{"compound": "Sr4Rh", "space_group": "No. 64", "method": "r2SCAN+rVV10", "remark": "metallic, and in good metals electrons carry most of the heat", "charge-carrier thermal conductivity LσT at 300 K calculated with r²SCAN [W m⁻¹ K⁻¹]": 34, "B/G ratio": 1.71, "longitudinal speed of sound [km/s]": 2.93, "transverse sound velocity [km/s]": 1.68, "average speed of sound [km/s]": 1.86, "Debye characteristic temperature [K]": 157, "minimum lattice thermal conductivity [W m⁻¹ K⁻¹]": 0.28}
{"compound": "Ca2Pd3Ge", "space_group": "No. 166", "method": "r²SCAN", "remark": "metallic, and in good metals electrons carry most of the heat", "electronic thermal conductivity κ_e at 300 K estimated using the Wiedemann-Franz law [W m⁻¹ K⁻¹]": 55, "B/G ratio": 2.77, "longitudinal speed of sound [km/s]": 4.59, "transverse sound velocity [km/s]": 2.26, "average speed of sound [km/s]": 2.54, "Debye characteristic temperature [K]": 285, "minimum lattice thermal conductivity [W m⁻¹ K⁻¹]": 0.72}
{"compound": "BaSc2Sb2O", "space_group": "No. 123", "method": "r2SCAN+rVV10", "remark": "metallic, and in good metals electrons carry most of the heat", "charge-carrier thermal conductivity LσT at 300 K calculated with r²SCAN [W m⁻¹ K⁻¹]": 13, "B/G ratio": 1.50, "longitudinal speed of sound [km/s]": 4.56, "transverse sound velocity [km/s]": 2.71, "average speed of sound [km/s]": 3.00, "Debye characteristic temperature [K]": 307, "minimum lattice thermal conductivity [W m⁻¹ K⁻¹]": 0.65}
{"compound": "Mg3Rh4Si", "space_group": "No. 139", "method": "r²SCAN", "remark": "metallic, and in good metals electrons carry most of the heat", "electronic thermal conductivity κ_e at 300 K estimated using the Wiedemann-Franz law [W m⁻¹ K⁻¹]": 160, "B/G ratio": 1.85, "longitudinal speed of sound [km/s]": 5.94, "transverse sound velocity [km/s]": 3.33, "average speed of sound [km/s]": 3.71, "Debye characteristic temperature [K]": 459, "minimum lattice thermal conductivity [W m⁻¹ K⁻¹]": 1.2}
{"compound": "Y2ZnGa", "space_group": "No. 123", "method": "r²SCAN", "remark": "metallic, and in good metals electrons carry most of the heat", "electronic thermal conductivity κ_e at 300 K estimated using the Wiedemann-Franz law [W m⁻¹ K⁻¹]": 23, "B/G ratio": 1.59, "longitudinal speed of sound [km/s]": 4.69, "transverse sound velocity [km/s]": 2.75, "average speed of sound [km/s]": 3.04, "Debye characteristic temperature [K]": 320, "minimum lattice thermal conductivity [W m⁻¹ K⁻¹]": 0.71}
{"compound": "CrPd5", "space_group": "No. 189", "method": "r²SCAN", "remark": "metallic, and in good metals electrons carry most of the heat", "carrier thermal conductivity LσT at 300 K calculated with PBEsol [W m⁻¹ K⁻¹]": 12, "B/G ratio": 4.42, "longitudinal speed of sound [km/s]": 4.51, "transverse sound velocity [km/s]": 1.88, "average speed of sound [km/s]": 2.13, "Debye characteristic temperature [K]": 258, "minimum lattice thermal conductivity [W m⁻¹ K⁻¹]": 0.76}
{"compound": "Ca2PdCuP2", "space_group": "No. 187", "method": "r²SCAN", "remark": "metallic, and in good metals electrons carry most of the heat", "electronic thermal conductivity κ_e at 300 K estimated using the Wiedemann-Franz law [W m⁻¹ K⁻¹]": 34, "B/G ratio": 1.87, "longitudinal speed of sound [km/s]": 5.65, "transverse sound velocity [km/s]": 3.16, "average speed of sound [km/s]": 3.51, "Debye characteristic temperature [K]": 391, "minimum lattice thermal conductivity [W m⁻¹ K⁻¹]": 0.93}
{"compound": "MoPt6Zn", "space_group": "No. 123", "method": "r²SCAN", "remark": "metallic, and in good metals electrons carry most of the heat", "electronic thermal conductivity κ_e at 300 K estimated using the Wiedemann-Franz law [W m⁻¹ K⁻¹]": 23, "B/G ratio": 2.62, "longitudinal speed of sound [km/s]": 4.57, "transverse sound velocity [km/s]": 2.30, "average speed of sound [km/s]": 2.58, "Debye characteristic temperature [K]": 311, "minimum lattice thermal conductivity [W m⁻¹ K⁻¹]": 0.84}
{"compound": "LiBaGe2", "space_group": "Pnma", "method": "r²SCAN", "remark": "metallic, and in good metals electrons carry most of the heat", "electronic thermal conductivity κ_e at 300 K estimated using the Wiedemann-Franz law [W m⁻¹ K⁻¹]": 21, "B/G ratio": 1.44, "longitudinal speed of sound [km/s]": 4.01, "transverse sound velocity [km/s]": 2.41, "average speed of sound [km/s]": 2.66, "Debye characteristic temperature [K]": 269, "minimum lattice thermal conductivity [W m⁻¹ K⁻¹]": 0.56}
{"compound": "BaCu2Si", "space_group": "No. 166", "method": "r²SCAN", "remark": "metallic, and in good metals electrons carry most of the heat", "electronic thermal conductivity κ_e at 300 K estimated using the Wiedemann-Franz law [W m⁻¹ K⁻¹]": 30, "B/G ratio": 2.16, "longitudinal speed of sound [km/s]": 4.27, "transverse sound velocity [km/s]": 2.28, "average speed of sound [km/s]": 2.55, "Debye characteristic temperature [K]": 274, "minimum lattice thermal conductivity [W m⁻¹ K⁻¹]": 0.64}
{"compound": "CsCl-type CaHg", "space_group": "Pm-3m", "method": "r²SCAN", "remark": "metallic, and in good metals electrons carry most of the heat", "electronic thermal conductivity κ_e at 300 K estimated using the Wiedemann-Franz law [W m⁻¹ K⁻¹]": 68, "B/G ratio": 1.83, "longitudinal speed of sound [km/s]": 3.11, "transverse sound velocity [km/s]": 1.75, "average speed of sound [km/s]": 1.94, "Debye characteristic temperature [K]": 194, "minimum lattice thermal conductivity [W m⁻¹ K⁻¹]": 0.41}
{"compound": "Ti2CP", "space_group": "P63/mmc", "method": "r²SCAN", "remark": "metallic, and in good metals electrons carry most of the heat", "electronic thermal conductivity κ_e at 300 K estimated using the Wiedemann-Franz law [W m⁻¹ K⁻¹]": 23, "B/G ratio": 1.54, "longitudinal speed of sound [km/s]": 8.91, "transverse sound velocity [km/s]": 5.25, "average speed of sound [km/s]": 5.82, "Debye characteristic temperature [K]": 744, "minimum lattice thermal conductivity [W m⁻¹ K⁻¹]": 2.0}